Simulation summary

Compound & Space group & System & Functional & Remark & Result & experimental value \\
\hline
Heusler Rh$_{2}$CuSn & - & - & DFT-r2SCAN & - & bulk modulus 200 GPa & - \\
Mo1 Rh5 & P$\bar{6}$2m, No. 189 & - & DFT-r2SCAN & - & shear modulus 126 GPa; Young's modulus 330 GPa & - \\
ordered Ge$_{0.75}$Si$_{0.25}$O$_{2}$ & P3$_{2}$21, No. 154 & - & DFT-r2SCAN & - & shear modulus 31 GPa; Young's modulus 75 GPa & - \\
Ga8 Ir3 Tb3 & Immm, No. 71 & - & Meep, on r2SCAN & - & wire-grid extinction ratio at 365 nm 34.4 dB; wire-grid transmittance at 365 nm 65 % & - \\
Cl2 H1 Sc2 & C2/m, No. 12 & - & DFT-r2SCAN & - & energy of formation -1.61 eV per atom & - \\
As1 Cs1 O6 Te1 & P312, No. 149 & - & DFT-r2SCAN & - & lattice thermal conductivity in its best direction at 300 K by the Boltzmann equation in r2SCAN 8.64 W/(m K); rise in the lattice thermal conductivity in r2SCAN at 300 K with one isotope of each element 1.17 % & - \\
chalcopyrite MgSiP$_{2}$ & - & - & DFT-r2SCAN & - & lattice thermal conductivity in its best direction at 300 K by the Boltzmann equation in r2SCAN 26.63 W/(m K) & - \\
NaPtGaO4 & Imma & - & DFT-r2SCAN & - & shear modulus 63 GPa; Young's modulus 166 GPa & - \\
Bi1 Ca2 F1 & P2$_{1}$/c, No. 14 & temperature: 900, carriers: electrons, doping: 19 & DFT-r2SCAN & - & polar phonon's effective energy 23 meV; longitudinal modulus, as AMSET was given it 74 GPa & - \\
BaGa2As2 & P2/m & temperature: 600, doping: 19 & a constant relaxation time in r2SCAN with spin-orbit coupling & - & Seebeck coefficient with 10¹⁹ electrons per cm³ at 600 K from the bands alone -295 μV/K; Seebeck coefficient with 10¹⁹ holes per cm³ at 600 K from the bands alone 226 μV/K & - \\
1T-PtS2 & P-3m1 & - & r2SCAN+D4 & - & shear modulus 33 GPa; Young's modulus 80 GPa & - \\
Na1 Pb4 S5 & Immm, No. 71 & - & r2SCAN+rVV10 & - & density 6.76 g/cm³; energy above competing phases 11 meV/atom; cohesive energy 3.62 eV/atom; states at Fermi level 0.36 per eV per atom & - \\
Al1 Ba2 F11 Sn2 & P3$_{2}$, No. 145 & - & TASK & - & calculated excess of the least direct gap over the band gap in TASK 0.02 eV & - \\
Mo2 Ti3 & I4/mmm, No. 139 & - & r2SCAN+rVV10 & - & calculated band gap 0.00 eV & - \\
cubic K$_{2}$TeCl$_{6}$ & - & - & BSE on r2SCAN & - & linear dichroism of the Cl K edge 0.00 Mb; depth of the Cl K edge's first peak under the conduction band by the Bethe-Salpeter equation 2.4 eV & - \\
Ga4 In2 O9 & P$\bar{3}$c1, No. 165 & - & r2SCAN+rVV10 & - & bulk modulus 215 GPa & - \\
Al1 Rh3 Zr3 & Cmcm, No. 63 & - & DFT-r2SCAN & - & net moment 0.00 μB per atom & - \\
brownmillerite Ca$_{2}$Al$_{2}$O$_{5}$ & - & - & DFT-r2SCAN & - & electronic permittivity 3.21; lowest optical vibration at Γ 161 cm⁻¹; highest vibration at Γ, with the longitudinal shift 901 cm⁻¹ & - \\
Cd1 Ga4 S1 Sb4 & R3m, No. 160 & temperature: 900, bands: hse06, doping: 19 & Boltzmann transport at a constant relaxation time (r2SCAN's bands fitted to HSE06's, with spin-orbit coupling) & - & Seebeck coefficient with 10¹⁹ electrons per cm³ at 900 K from the bands alone -188 μV/K; conductivity mass with 10¹⁹ electrons per cm³ at 900 K 0.15 mₑ; complexity factor with 10¹⁹ electrons per cm³ at 900 K 0.8; peak power factor with electrons at 900 K for 10 fs 36.5 μW/(cm K²); peak power factor with electrons at 900 K for 10 fs along the best axis 42.3 μW/(cm K²); ratio of the best axis's peak power factor with electrons at 900 K to the worst axis's at that doping 1.7 & - \\
Be4 Cd1 Te5 & I$\bar{4}$m2, No. 119 & - & r2SCAN+rVV10 & - & energy of formation -0.44 eV per atom & - \\
Ca6 S8 Zr1 & Fm$\bar{3}$m, No. 225 & - & DFT-HSE06 & - & calculated band gap 3.08 eV & - \\
C1 Si2 V4 & Pbam, No. 55 & - & DFT-r2SCAN & - & phonon-limited resistivity at 300 K along the best direction in r2SCAN, with any correction for spin-orbit coupling 35.52 μΩ cm & - \\
Br1 F4 Na1(111) surface & I4/mcm, No. 140 & - & r2SCAN+rVV10 & - & surface energy 0.36 J/m² & - \\
Bi1 Mg1 O3 & R3, No. 146 & - & derived from AMSET without the carriers' screening of phonons (r2SCAN's bands fitted to HSE06's, with spin-orbit coupling), and from the phonons' Boltzmann equation (r2SCAN) & - & peak figure of merit with electrons at 900 K for the lattice scaled from 300 K 0.12 & - \\
Fe3 Ni13 & Im$\bar{3}$m, No. 229 & - & DFT-r2SCAN & - & bulk modulus 212 GPa & - \\
Os1 Tm3 & Pnma, No. 62 & - & isotropic Eliashberg theory in r2SCAN & - & superconducting temperature by isotropic Eliashberg theory in r2SCAN 0.2 K & - \\
h-TiAl$_{2}$ & - & - & DFT-r2SCAN & - & energy of formation -0.47 eV per atom & - \\
Co1 Nb1 Si1 & Pnma, No. 62 & - & phonons alone in PBEsol, at 300 K & - & mean free path of electrons at 300 K 10.2 nm & - \\
Se1 Zn1 & Fm$\bar{3}$m, No. 225 & - & DFT-r2SCAN & - & bulk modulus 81 GPa & Se1 Zn1 (zincblende, F-43m): bulk modulus = 62 GPa (ultrasonic) \\
Mg3CrN4 & Pmn21 & - & DD-r2SCANH & - & calculated band gap 3.36 eV & - \\
La3 Na1 Te4 & I4/mmm, No. 139 & - & r2SCAN+rVV10 & - & shear modulus 26 GPa; Young's modulus 66 GPa & - \\
La1 Mn2 O8 Sr3 & Amm2, No. 38 & - & DFT-r2SCAN & the magnetic order is undecided & net moment 0.50 μB per atom & - \\